r2SCAN+rVV10 gives one adsorbed Ru atom on the bare (10-10) surface of AlN (remark: this method missed its lab check on barriers; functionals disagree on its spin) a ΔE_hop, second easiest direction of 1.085 eV.